1. Pd6Si2Ge (P-6): MACE-MPA-0 (machine-learned potential) shear modulus (Hill average) 49.00 GPa, Young's modulus (Hill average) 133.4 GPa, highest zone-centre vibration of the computed cell 347.2 cm⁻¹, energy of mixing from Pd2Si and Pd2Ge in the P-62m structure -14.12 meV/atom
2. wurtzite CdSe (P63mc), (10-10) surface, 11.2 Å film: DFT (r2SCAN) (remark: doubtful: it includes the strain energy of another functional's geometry) surface energy 0.33 J/m2